WCo2Pt in P4/mmm
functional: BEEF-vdW
density of states within about 0.4 eV of the Fermi energy: 1.104 states/eV per atom

MgLa7 in Fm-3m, neutral La-on-Mg antisite defect (LaMg), 32 atoms per supercell
functional: r²SCAN+SOC
density of states within about 0.4 eV of the Fermi energy: 1.334 states/eV per atom

Mg2PtPd in Cmmm, neutral Pd-on-Pt antisite, 32-atom cell
functional: r2SCAN
density of states within about 0.4 eV of the Fermi energy: 0.237 states/eV per atom

VAu6Ag in P4/mmm, neutral Au-on-V antisite, 32-atom cell
functional: PBEsol
density of states within about 0.4 eV of the Fermi energy: 0.615 states/eV per atom
spin polarisation of the electronic states near the Fermi level: 14.91 %
total magnetization of the cell: 3.371 μ_B
largest single-site spin moment (m_max): 2.467 μ_B

VRu2Si in P4/mmm, substitutional Cr impurity at the vanadium site (Cr_{V}), 1 of 8 replaced
functional: r2SCAN
remark: doubtful
density of states within about 0.4 eV of the Fermi energy: 0.600 states/eV per atom

NbRuCo4 in F-43m
functional: HSE06
density of states within about 0.4 eV of the Fermi energy: 0.405 states/eV per atom
spin polarisation of the electronic states near the Fermi level: -47.54 %
largest single-site spin moment (m_max): 2.103 μ_B

Zr2AgS4 in I4_1/amd, substitutional Hf impurity at the Zr site (HfZr), 1 of 8 replaced
functional: AM05
density of states within about 0.4 eV of the Fermi energy: 0.379 states/eV per atom

Ca3Cu2O5 in Immm
functional: r2SCAN
density of states within about 0.4 eV of the Fermi energy: 0.188 states/eV per atom

TiS in P6_3/mmc, substitutional B impurity at the S site (BS), 1 of 18 replaced
functional: PBEsol
density of states within about 0.4 eV of the Fermi energy: 0.592 states/eV per atom

MgSc14Hf in P4/mmm, neutral Sc interstitial, 32-atom cell
functional: r²SCAN+SOC
density of states within about 0.4 eV of the Fermi energy: 1.418 states/eV per atom

Pt7Cu in Fm-3m, substitutional Pd impurity at the Cu site (PdCu), 1 of 4 replaced
functional: PBEsol
density of states within about 0.4 eV of the Fermi energy: 1.272 states/eV per atom

MnFeNiGa in F-43m
functional: PBEsol
density of states within about 0.4 eV of the Fermi energy: 0.743 states/eV per atom
spin polarisation of the electronic states near the Fermi level: 53.68 %
largest single-site spin moment (m_max): 2.735 μ_B
magneto-crystalline anisotropy energy per atom (positive values indicate an easy axis): 0.000 meV/atom
Ku: 0.000 MJ/m³
orbital magnetic moment μL of the most magnetic species: 0.016 μ_B

L10 VIr in P4/mmm, substitutional Ru impurity at the vanadium site (Ru_{V}), 1 of 16 replaced
functional: PBEsol
density of states within about 0.4 eV of the Fermi energy: 1.007 states/eV per atom

NbNiSn in F-43m, neutral Nb vacancy (VNb), 24 atoms per supercell
functional: HSE06
density of states within about 0.4 eV of the Fermi energy: 0.459 states/eV per atom

MgV2O4 in I41/amd, In substituting for Mg, 1 in 4
functional: r²SCAN+D3(BJ)
remark: not the ground state
density of states within about 0.4 eV of the Fermi energy: 0.356 states/eV per atom
spin polarisation of the electronic states near the Fermi level: 99.77 %
total magnetization of the cell: 17 μ_B
largest single-site spin moment (m_max): 1.782 μ_B

Ca3NTe in R-3m, substitutional Se impurity at the Te site (SeTe), 1 of 7 replaced
functional: rMS-RPBEl
density of states within about 0.4 eV of the Fermi energy: 0.363 states/eV per atom